Relaxed structures from a DFT study of a Si vacancy near the interface of SiO2 on relaxed Si0.5Ge0.5(001)

They can include metastable forms and reference structures, such as a clean host or a free molecule. Learned potentials proposed many of the starting structures, and made any amorphous part.

A periodic cell (Ge47H4O72Si88), relaxed in HSE06:
211
Lattice="11.1006 0 0 0 11.1006 0 0.0499 0.6202 30.3851" pbc="T T T"
O 10.464 5.386 0.17
H 2.94 7.858 0.288
O 3.507 11.103 0.385
Ge 6.72 1.104 0.474
O 5.233 9.226 0.468
O 10.98 0.62 0.626
Si 6.574 6.322 0.741
Si 4.731 4.757 0.765
Ge 1.755 7.007 0.777
Si 10.044 10.386 0.856
Si 9.469 4.435 1.015
Si 0.993 1.754 1.067
Si 5.808 8.307 1.697
Si 2.76 0.418 1.82
Ge 5.778 2.908 1.85
Ge 0.185 8.563 1.925
Si 8.251 0.13 2.057
Si 2.973 5.381 2.254
Si 8.135 5.729 2.335
Ge 10.948 3.32 2.535
Ge 4.233 1.646 3.231
Ge 4.281 7.134 3.246
Ge 9.727 7.203 3.306
Si 6.981 9.711 3.271
Si 1.584 9.937 3.271
Ge 9.551 1.571 3.481
Si 6.966 4.173 3.559
Si 2.904 3.27 4.399
Ge 10.981 5.392 4.436
Si 2.857 8.491 4.641
Ge 5.527 11.15 4.623
Ge 0.071 0.163 4.656
Ge 5.586 5.711 4.763
Si 8.395 8.542 4.763
Si 8.264 2.867 4.961
Ge 1.498 1.743 5.877
Ge 1.428 6.923 5.855
Si 9.661 4.309 6.148
Si 4.149 4.363 6.088
Ge 7.037 7.114 6.116
Si 4.129 9.86 6.074
Si 9.772 9.899 6.091
Ge 6.891 1.399 6.164
Si 2.778 0.21 7.361
Ge 0.063 2.977 7.437
Si 2.758 5.676 7.437
Ge 0.049 8.41 7.364
Ge 5.522 2.924 7.473
Si 8.341 5.695 7.516
Ge 5.577 8.537 7.464
Si 8.372 11.189 7.503
Ge 9.735 1.546 8.832
Si 6.969 4.301 8.85
Ge 4.135 7.102 8.812
Si 1.445 9.867 8.752
Ge 4.107 1.536 8.868
Si 1.432 4.328 8.858
Ge 9.719 7.096 8.868
Si 6.994 9.864 8.876
Si 2.779 2.972 10.246
Si 8.369 2.957 10.217
Ge 5.539 5.677 10.216
Si 2.8 8.53 10.2
Si 8.329 8.503 10.242
Ge 0.038 11.202 10.213
Ge 5.582 11.247 10.248
Ge 0.016 5.662 10.252
Ge 1.444 1.557 11.642
Ge 7.015 1.579 11.643
Si 4.139 4.329 11.626
Si 9.699 4.3 11.638
Ge 1.443 7.087 11.613
Ge 6.955 7.09 11.627
Si 4.17 9.867 11.608
Si 9.688 9.865 11.595
Ge 5.605 3.046 13.013
Si 2.774 5.648 13.035
Si 8.319 5.663 12.987
Ge 5.535 8.5 13.045
Ge 11.069 8.477 12.957
Si 2.849 11.242 12.989
Si 8.374 11.232 13.01
Ge 0.024 2.981 13.061
Si 1.395 9.871 14.242
Ge 4.263 1.568 14.376
Ge 9.704 1.562 14.437
Ge 9.696 7.006 14.385
Ge 4.072 7.081 14.441
Si 7.029 9.845 14.377
Si 1.443 4.316 14.51
Si 6.948 4.444 14.466
Si 2.615 8.51 15.709
Ge 0.089 11.208 15.74
Si 2.815 2.855 15.827
Si 8.323 3.028 15.761
Si 8.376 8.47 15.754
Ge 5.726 11.249 15.784
Ge 0.046 5.739 15.928
Ge 5.536 5.835 15.922
Ge 3.756 10.249 16.828
Si 2.02 0.846 16.942
Si 10.188 9.414 16.939
Si 7.15 1.578 17.145
Si 0.822 7.748 17.09
Si 4.226 4.234 17.155
Ge 9.828 4.135 17.282
Si 6.956 7.319 17.273
H 10.819 3.056 17.742
O 8.39 0.972 18.069
O 7.674 6.185 18.179
O 3.312 5.08 18.269
H 3.95 9.858 18.288
Si 5.47 2.627 18.367
O 6.389 8.415 18.368
O 9.788 9.872 18.475
O 1.841 0.757 18.604
O 1.031 7.626 18.742
O 4.357 1.494 18.789
Si 8.803 5.414 19.032
Si 8.907 11.025 19.186
O 0.906 5.13 19.401
Si 2.92 1.535 19.531
Si 2.412 4.589 19.522
O 2.324 3.012 19.567
O 9.847 6.525 19.602
O 6.023 3.222 19.766
Si 0.346 6.596 19.791
Si 6.549 9.121 19.821
O 7.56 10.372 19.798
O 9.816 0.652 20.33
O 8.07 4.736 20.316
O 5.098 9.644 20.345
Si 6.608 4.266 20.826
O 3.003 5.06 20.935
O 3.143 1.043 21.038
O 5.572 5.497 20.955
O 7.111 8.094 20.955
O 3.867 7.491 21.153
O 0.719 6.903 21.326
Si 4.158 5.964 21.567
Si 4.308 8.974 21.601
Si 10.386 11.388 21.81
O 10.013 9.836 22.023
O 3 9.789 22.055
O 0.883 11.502 22.052
O 6.726 3.499 22.228
Si 2.477 11.316 22.244
Si 6.857 8.118 22.559
O 5.409 8.826 22.803
O 9.634 1.19 22.914
Si 0.441 6.672 22.898
O 6.886 6.602 23.094
O 4.081 5.798 23.171
O 10.97 5.214 23.31
O 10.332 7.625 23.324
Si 9.595 9.03 23.347
O 7.989 8.926 23.366
O 2.992 0.699 23.697
O 1.794 6.951 23.742
Si 6.386 3.118 23.753
O 4.994 2.334 23.913
O 7.51 2.083 24.237
Si 9.094 1.858 24.28
Si 3.116 6.274 24.386
O 9.821 3.262 24.478
O 6.367 4.492 24.615
Si 10.06 4.833 24.599
Si 7.104 5.933 24.551
O 8.68 5.664 24.713
O 10.093 9.738 24.677
Si 3.965 1.432 24.766
O 2.743 4.991 25.278
O 3.896 7.348 25.306
O 9.36 0.945 25.579
O 6.5 6.977 25.64
O 3.063 2.423 25.666
O 4.727 11.525 25.799
Si 10.169 10.707 25.932
O 10.858 5.133 25.963
O 0.622 11.06 26.183
Si 5.136 7.554 26.332
Si 3.139 3.871 26.363
O 5.186 9.119 26.751
O 4.59 4.154 27.007
Si 4.5 10.552 27.092
O 9.578 9.967 27.244
O 2.903 10.417 27.273
Si 10.597 5.071 27.547
O 2.157 3.901 27.622
Si 1.47 11.063 27.556
O 4.927 6.678 27.675
O 9.088 5.544 27.897
O 1.474 1.452 28.144
O 10.808 3.554 28.117
Si 5.128 5.143 28.162
O 0.553 6.103 28.223
O 6.672 4.701 28.337
Si 1.182 2.986 28.505
O 5.032 11.134 28.529
O 0.724 10.113 28.626
Si 10.265 9.667 28.676
Si 7.957 5.373 29.034
O 10.275 8.124 29.093
H 7.508 2.192 29.611
O 4.364 5.011 29.584
Si 0.225 6.965 29.558
O 7.438 6.79 29.669
O 9.496 10.546 29.787
O 1.442 3.184 30.086
O 8.534 4.417 30.23
Si 5.02 11.293 30.167

A periodic cell (Ge94H8O144Si177, charge +1, net moment 1 μB), relaxed in HSE06:
423
Lattice="11.1006 11.1006 0 -11.1006 11.1006 0 0.0499 0.6202 30.3851" pbc="T T T"
O -0.555 16.602 0.111
O -0.648 5.586 0.166
O -0.15 11.455 0.338
Ge 1.701 7.397 0.397
O 5.401 9.197 0.397
O -7.587 11.09 0.447
O -5.819 9.248 0.482
O 3.558 10.956 0.462
Ge -4.439 12.276 0.536
Ge 6.644 12.288 0.524
Ge 1.714 18.477 0.51
O -0.133 0.695 0.617
Si 4.779 4.816 0.659
Si -4.525 6.317 0.731
Si 4.663 15.902 0.711
Si -4.416 17.433 0.723
Si -1.177 10.27 0.806
Si 0.967 12.559 0.791
Si 9.997 10.486 0.861
Si -1.535 15.562 0.875
Si -1.567 4.533 0.992
Si 1.018 1.787 1.056
Si 2.979 5.857 1.721
Si -5.274 8.314 1.712
Si 5.91 8.331 1.691
Si 2.713 11.415 1.819
Ge 0.103 8.546 1.904
Si -8.366 11.516 1.856
Ge 5.605 14.045 1.914
Ge -5.404 14.086 1.918
Si 2.838 16.86 1.897
Ge 0.128 19.766 1.903
Si -2.859 11.264 2.056
Si 8.232 11.344 2.08
Ge -0.12 14.129 2.095
Si -2.982 5.701 2.344
Si -2.835 16.79 2.299
Ge -0.079 3.39 2.52
Ge -6.871 7.189 3.242
Ge 4.278 7.203 3.196
Ge -1.374 7.149 3.33
Si -4.083 9.705 3.283
Si 7.006 9.77 3.293
Si 1.535 9.871 3.273
Si -9.544 9.954 3.3
Ge -6.885 12.72 3.283
Ge 4.107 12.698 3.288
Si 1.45 15.48 3.301
Ge -1.335 18.343 3.332
Ge -1.523 1.667 3.502
Ge -1.487 12.669 3.457
Si -4.087 15.297 3.529
Si 6.913 15.263 3.554
Ge -0.064 5.367 4.458
Ge 5.492 11.147 4.623
Ge 0.014 0.14 4.678
Ge 5.555 5.689 4.691
Si 2.84 8.471 4.655
Si -8.243 8.555 4.694
Ge -5.505 11.149 4.67
Ge 0.054 11.205 4.678
Si 2.772 14.094 4.712
Ge 0.044 16.842 4.697
Ge 5.493 16.776 4.74
Si -2.715 8.493 4.783
Si 8.373 8.539 4.762
Si -2.741 14.028 4.921
Si -8.096 13.856 4.962
Si 8.227 13.985 4.982
Ge 1.447 6.9 5.889
Si 4.165 4.379 6.147
Ge -4.112 7.056 6.107
Si 4.123 9.834 6.092
Si -6.933 9.881 6.115
Si -1.351 9.86 6.11
Si 9.723 9.895 6.129
Ge 1.432 12.647 6.087
Si 4.096 15.435 6.141
Si -1.347 15.466 6.144
Ge -4.095 18.179 6.1
Ge 1.469 18.238 6.088
Ge 1.384 1.516 6.152
Si -1.435 4.294 6.153
Ge -4.117 12.547 6.151
Ge 6.856 12.502 6.178
Ge 0.047 8.387 7.391
Ge 0.006 2.969 7.535
Si -2.769 5.67 7.528
Si 2.754 5.666 7.498
Ge -5.515 8.51 7.491
Ge 5.573 8.512 7.472
Si -8.286 11.205 7.533
Si -2.712 11.183 7.528
Si 2.782 11.208 7.478
Si 8.335 11.196 7.53
Ge -5.529 14.002 7.507
Ge 5.505 14.033 7.512
Ge 0.045 14.068 7.502
Si -2.745 16.786 7.513
Si 2.764 16.799 7.516
Ge 0.029 19.621 7.505
Si 1.438 9.798 8.828
Si 1.426 4.311 8.905
Ge -1.398 7.082 8.883
Ge 4.14 7.099 8.852
Si 6.977 9.847 8.895
Si -4.105 9.857 8.888
Ge -6.966 12.644 8.922
Ge -1.377 12.642 8.884
Ge 4.108 12.623 8.911
Ge 9.692 12.628 8.903
Si -4.105 15.409 8.881
Si 1.43 15.425 8.901
Si 6.97 15.379 8.883
Ge -1.402 18.204 8.904
Ge 4.151 18.201 8.879
Si 1.433 20.96 8.918
Ge 0.041 11.19 10.249
Ge -5.551 16.77 10.245
Ge 0.003 5.656 10.284
Si -2.774 8.499 10.268
Si 2.793 8.489 10.268
Si 8.311 8.502 10.281
Ge -5.5 11.232 10.289
Ge 5.581 11.232 10.281
Si -2.744 14.041 10.268
Si 8.344 14.044 10.282
Si -8.317 14.07 10.295
Si 2.777 14.063 10.286
Ge 0.001 16.759 10.282
Ge 5.56 16.768 10.258
Si 2.801 19.595 10.293
Ge 0.028 22.333 10.305
Si -6.928 9.868 11.65
Si -1.415 9.86 11.623
Si 4.165 9.859 11.639
Si -1.426 20.961 11.639
Si -1.408 4.293 11.675
Ge -4.136 7.086 11.661
Ge 1.438 7.053 11.661
Ge 1.44 12.648 11.676
Ge -9.658 12.675 11.704
Ge -4.09 12.669 11.694
Ge 7 12.655 11.695
Si -6.954 15.431 11.66
Si -1.409 15.396 11.672
Si 4.143 15.422 11.655
Ge -4.15 18.184 11.665
Ge 1.432 18.153 11.67
Si -2.78 5.66 13.026
Ge -0.032 8.468 12.981
Si -8.248 11.248 13.027
Si 2.85 11.239 13.021
Si -2.789 16.755 13.025
Ge -0.039 19.568 12.99
Ge 0.02 2.991 13.114
Si 2.776 5.631 13.085
Ge -5.564 8.493 13.073
Ge 5.523 8.491 13.075
Si -2.722 11.223 13.051
Si 8.37 11.221 13.063
Ge -5.504 14.14 13.055
Ge 0.018 14.071 13.094
Ge 5.594 14.134 13.052
Si 2.777 16.726 13.079
Si 1.395 9.867 14.258
Si 1.393 20.973 14.257
Ge -1.393 6.998 14.41
Si -4.073 9.834 14.402
Si 7.022 9.822 14.407
Ge -6.844 12.67 14.423
Ge 4.256 12.662 14.419
Ge -1.405 18.092 14.413
Ge 4.064 7.085 14.474
Ge -1.399 12.658 14.476
Ge 9.701 12.661 14.479
Si 1.446 15.395 14.544
Si -4.161 15.539 14.505
Si 6.94 15.536 14.493
Ge 4.065 18.185 14.463
Si 1.448 4.308 14.559
Si 2.608 8.517 15.733
Si 2.611 19.619 15.723
Si -2.721 8.458 15.764
Ge -5.385 11.232 15.808
Ge 0.095 11.197 15.76
Ge 5.72 11.227 15.808
Si -2.783 14.124 15.801
Si 8.317 14.132 15.799
Si -2.73 19.548 15.78
Ge 0.095 22.304 15.763
Si -8.274 13.961 15.883
Si 2.822 13.951 15.877
Ge 5.52 16.931 15.946
Ge 0.044 5.731 15.964
Ge 5.523 5.84 15.962
Ge 0.042 16.819 15.95
Si -0.916 9.404 16.949
Ge 3.752 10.246 16.862
Ge -7.357 10.252 16.858
Si -0.917 20.504 16.942
Si 2.02 11.939 16.966
Si -9.083 11.952 16.971
Si 0.815 7.747 17.1
Si 0.814 18.843 17.078
Si -3.974 12.665 17.159
Si 7.139 12.662 17.153
Si 4.221 15.345 17.213
Si -6.88 15.357 17.223
Ge -1.284 4.147 17.327
Si -4.153 7.315 17.259
Si 6.956 7.307 17.302
Ge -1.273 15.233 17.321
H -0.296 3.072 17.799
H -0.284 14.155 17.782
O -2.747 12.04 18.08
O 8.388 12.06 18.065
O -3.443 6.207 18.201
O -3.45 17.263 18.214
O 3.281 5.087 18.326
O -4.74 8.45 18.3
H -7.172 9.861 18.318
H 3.944 9.853 18.322
O 3.29 16.168 18.331
O 6.407 8.425 18.381
Si -5.623 13.737 18.404
Si 5.479 13.724 18.39
O -1.314 9.86 18.484
O -1.316 20.956 18.479
O 1.826 11.845 18.624
O -9.275 11.87 18.63
O 1.035 7.649 18.748
O 1.034 18.745 18.725
O -6.772 12.635 18.802
O 4.324 12.63 18.799
Si -2.307 5.452 19.059
Si -2.294 16.525 19.062
Si -2.205 11.004 19.196
Si 8.918 11.022 19.186
O 0.892 5.181 19.507
Si 2.891 12.645 19.548
O 0.879 16.268 19.457
O 2.275 3.026 19.618
Si 2.388 4.605 19.591
O -1.266 6.573 19.613
Si -8.203 12.659 19.555
O 2.25 14.105 19.596
Si 2.368 15.683 19.573
O -1.266 17.667 19.601
Si 0.332 6.664 19.825
Si -4.572 9.092 19.779
Si 6.567 9.125 19.836
O -3.53 10.319 19.826
O 7.576 10.379 19.821
O -4.998 14.253 19.805
O 6.108 14.253 19.782
Si 0.334 17.753 19.796
O -3.031 4.772 20.344
O -6.012 9.627 20.319
O -1.287 11.767 20.307
O 9.857 11.763 20.296
O 5.11 9.638 20.353
O -2.994 15.831 20.354
O -4.059 7.972 20.845
Si 6.62 15.344 20.835
Si -4.445 15.321 20.862
O 5.522 16.526 20.897
O 3.008 5.057 20.997
O 7.124 8.089 20.963
O -7.944 12.145 21.048
O 3.147 12.141 21.043
O 2.952 16.127 21
O -5.509 16.532 20.953
O 3.846 18.556 21.09
O 3.928 7.462 21.186
O 0.675 7.083 21.34
O 0.706 18.156 21.308
Si 4.206 5.93 21.597
Si -6.802 8.932 21.56
Si 4.331 8.963 21.611
Si 4.145 17.039 21.551
Si -0.712 11.41 21.786
Si 10.412 11.4 21.781
O -8.083 9.769 22.047
O 3.01 9.767 22.045
O -1.153 9.878 22.006
O 0.889 11.458 22.03
O -1.132 20.97 22.006
O -10.193 11.466 22.056
Si -8.596 11.297 22.246
Si 2.483 11.291 22.234
O 6.747 14.602 22.248
O -4.319 14.573 22.274
Si -4.281 7.967 22.451
Si 6.866 8.111 22.566
O -5.694 8.725 22.746
O 5.432 8.846 22.816
Si 0.512 6.843 22.926
O 9.684 12.337 22.866
O -1.407 12.362 22.88
Si 0.504 17.915 22.887
O -4.272 6.463 23.019
O -4.241 17.693 23.096
O 4.165 5.75 23.203
O -3.107 8.707 23.222
O 4.136 16.929 23.163
O -0.124 5.406 23.29
Si -1.565 9.083 23.335
O -0.089 16.46 23.256
O 8.007 8.883 23.386
O -0.625 18.894 23.444
Si -1.505 20.212 23.371
O -0.528 7.894 23.538
O 1.923 7 23.681
O -8.054 11.789 23.687
O 3.001 11.782 23.683
O 1.886 18.143 23.687
Si -4.633 14.197 23.808
Si 6.435 14.182 23.766
O 5.034 13.411 23.912
O -6.045 13.447 23.983
O -1.41 3.435 24.202
Si 9.137 13.048 24.201
Si -1.926 13.06 24.237
O 7.533 13.098 24.217
O -3.532 13.121 24.282
O -1.374 14.546 24.261
Si 3.182 6.28 24.378
Si 3.167 17.433 24.36
Si -1.057 4.948 24.527
Si -3.984 5.928 24.521
Si -1.017 16.068 24.523
O -1.511 9.974 24.64
Si -3.948 17.07 24.562
O -2.389 5.842 24.698
Si 3.969 12.531 24.741
O 6.485 15.54 24.662
O -4.58 15.581 24.66
O -2.352 16.956 24.706
O -1.123 21.046 24.664
Si -7.116 12.539 24.776
O 2.767 16.149 25.236
O 2.74 5.027 25.282
O 3.94 7.367 25.295
O 3.917 18.497 25.313
O -4.602 6.994 25.578
O -1.419 12.331 25.587
O 9.582 12.316 25.567
O -8.055 13.542 25.626
O 3.07 13.57 25.578
O -4.573 18.102 25.655
O -6.402 11.535 25.845
O 4.669 11.528 25.82
O -0.262 5.037 25.923
Si -1.005 10.806 25.878
Si 10.207 10.882 25.918
O -0.188 16.228 25.894
O 0.604 10.678 26.02
O -10.408 11.046 26.174
Si 3.155 3.882 26.332
Si -5.931 7.576 26.322
Si 5.16 7.575 26.335
Si 3.158 15.005 26.289
O -5.871 9.132 26.781
O 5.18 9.134 26.778
O -6.466 15.248 26.925
O 4.602 15.267 26.963
Si -6.592 10.547 27.129
Si 4.46 10.553 27.109
O -1.683 10.213 27.222
O 9.541 10.205 27.232
O -8.181 10.351 27.344
O 2.864 10.379 27.318
Si 1.379 10.964 27.412
Si -0.512 4.994 27.506
O 2.146 15.006 27.523
Si -0.453 16.245 27.475
O 2.211 3.91 27.622
Si -9.599 11.053 27.57
O 4.931 6.675 27.661
O 1.264 12.54 27.688
O 4.994 17.777 27.657
O -1.953 16.76 27.807
O -2.019 5.474 27.862
O -0.252 3.494 28.096
O -9.535 12.548 28.144
O -0.282 14.749 28.108
Si -5.903 16.23 28.07
Si 5.151 16.234 28.129
O 0.577 17.321 28.131
O 0.532 6.032 28.193
O -4.338 15.859 28.19
Si 1.156 14.017 28.297
O 6.68 15.759 28.365
Si 1.24 2.978 28.492
O 5.005 11.155 28.532
Si -0.98 9.693 28.576
O 0.573 10.187 28.581
O -6.068 11.156 28.562
Si -0.901 20.882 28.644
O 0.676 21.27 28.64
O -0.921 8.098 28.739
Si -3.091 16.555 28.924
Si -3.125 5.347 29.028
O -0.939 19.308 28.956
Si 0.143 7.05 29.389
Si 0.183 18.216 29.425
O -6.595 16.014 29.514
O 4.358 16.102 29.536
O -3.621 17.942 29.614
O -3.652 6.764 29.666
H -3.663 13.424 29.691
H 7.429 13.424 29.68
O -1.798 10.316 29.817
O 9.452 10.615 29.803
O 1.577 13.935 29.846
O 1.493 3.198 30.076
O -2.503 15.591 30.106
O -2.469 4.441 30.226
H 2.689 9.09 30.233
Si -6.075 11.312 30.196
Si 5.062 11.27 30.169
H -8.278 8.968 30.381
